gas-phase reaction MoOCl3 + H2 → Mo(O)HCl2 + HCl by PBE0-D3(BJ) (remark: not checked against measurements) => activation enthalpy at 298 K (one step, from separated reactants) 91.9 kJ/mol, activation entropy at 298 K and 1 bar (one step, from separated reactants) -117 J/(mol K)
the gas-phase ligand exchange MoOCl4 + SiH(CH3)3 → MoH(O)Cl3 + SiCl(CH3)3 by PW6B95-D3(BJ)//ωB97X-D3(BJ) (remark: not checked against measurements) => activation enthalpy at 298 K (from separated reactants, singlet path) 39.7 kJ/mol